TaTi2S2Se4 in #8 (-1% biaxial strain parallel to (001)) was studied in rVV10, where its volume equals 21 Å³/atom.